Simulation summary

compound	space group	case	method	result
HfPtGa	P63/mmc	no spin	r2SCAN	compression modulus 168 GPa
Lu3Rb2AsS4	R-3m	-	r2SCAN	mass density 5.84 g/cc; signed distance to the hull of all other phases (positive above) 4 meV/atom; crystal binding energy relative to isolated atoms 4.94 eV/atom